With PBEsol, we obtain for VTa4TiC6 (P-3m1, no. 164) a bulk modulus of 323 GPa.
With EAM (force field), we obtain for WPt2Ni (I-4m2, no. 119) (remark: doubtful: it relaxed to a cell whose proportions differ from the given one's by over 8%) a bulk modulus of 223 GPa.
Calculations on Hf3NbCN3 (P4/mmm, no. 123) with MACE-MPA-0 (machine-learned potential) yield a bulk modulus of 290 GPa.
With PET-OMAD-S (machine-learned potential), we obtain for YSc2In2N5 (C2/m, no. 12) a bulk modulus of 179 GPa.
Calculations on ZnPSe (Pmn2_1, no. 31) with MACE-MPA-0 (machine-learned potential) yield a bulk modulus of 48 GPa.
Calculations on ZrTaNb2N4 (P4mm, no. 99) with PET-OMat-S (machine-learned potential) yield a bulk modulus of 281 GPa.
Calculations on Pt3Pd5 (R-3m, no. 166) with EAM (force field) yield a bulk modulus of 257 GPa.
With PBEsol, we obtain for Zr4Ta4SiGe3 (I4mm, no. 107) a bulk modulus of 165 GPa.
With PBEsol, we obtain for TaAsS (P2_1/c, no. 14) a bulk modulus of 87 GPa.
With PBEsol, we obtain for MgSn2Te3 (P-3m1) a bulk modulus of 48 GPa.
Calculations on Mn5Pb (Cmmm, no. 65) with PET-OMat-S (machine-learned potential) yield a bulk modulus of 106 GPa.
Calculations on Li2SrTiO4 (I-42m) with MACE-MPA-0 (machine-learned potential) yield a bulk modulus of 77 GPa.
With PET-MAD-S 1.6 (machine-learned potential), we obtain for Ta3Ru2In3 (P-62m) a bulk modulus of 156 GPa.
With PBEsol, we obtain for LiBa2CuO4 (P4/mmm) a bulk modulus of 91 GPa.
With PBEsol, we obtain for V2MoSi (Ama2) a bulk modulus of 231 GPa.
With PET-OMat-S (machine-learned potential), we obtain for Li2GaBS4 (I-4) a bulk modulus of 53 GPa.